* amorphous mixed oxide of indium, gallium and zinc in the atomic proportions 2:3:1, O atom (bonded to 1 In, 1 Ga and 2 Zn; 2.87 Å from the defect) at an O vacancy holding two H (charge +2; as one H on metal and a hydroxyl; the missing O was bonded to 1 In and 2 Ga; nearest metals Ga at 1.9 Å, In at 2.1 Å, Ga at 2.5 Å, In at 3.1 Å and Ga at 3.5 Å): DFT-r2SCAN (remark: not checked against measurements; a learned potential made the glass; without the cell's charged background, about 0.2 eV higher per unit of positive charge; with the core hole its sign may differ) initial-state O 1s binding-energy shift (relative to its element's mean in the defect-free film) -0.34 eV, initial-state O 1s binding-energy shift (relative to the same atom without the defect) 0.00 eV
* amorphous In-Ga-Zn oxide (In:Ga:Zn = 2:1:3), O atom (bonded to 1 In, 1 Ga and 2 Zn; 3.12 Å from the defect) at an O vacancy holding one H (charge -1; as H on metal; the missing O was bonded to 2 In and 2 Zn; nearest metals In at 2.2 Å, In at 2.3 Å, Zn at 2.4 Å, Ga at 2.9 Å and Zn at 3.0 Å): DFT-r2SCAN (remark: not checked against measurements; a learned potential made the glass; it may ionize in a larger cell; metals trap two of the electrons, and in HSE06 such forms are almost never as stable as charge +1; without the cell's charged background, about 0.2 eV higher per unit of positive charge; with the core hole its sign may differ) initial-state O 1s binding-energy shift (relative to its element's mean in the defect-free film) 0.77 eV, initial-state O 1s binding-energy shift (relative to the same atom without the defect) -0.01 eV